Computed values

formula, space group, case, theory, cohesive energy [eV per atom], experimental value
rocksalt CsH, -, -, r²SCAN+rVV10, 1.85, "cohesive energy = 82 kcal/mol, or 1.78 eV per atom (atomization energy per formula unit)"
strontianite (SrCO3), Pnma, on the r2SCAN structure, diffusion Monte Carlo, 6.00, -